Calculated properties

compound; space group; case; functional; volume per atom [Å3/atom]
La2PdSb2; P63/mmc; at 1.5 GPa; PBEsol; 27.7
spinel GeNi2O4; -; -; vdW-DF2; 10.9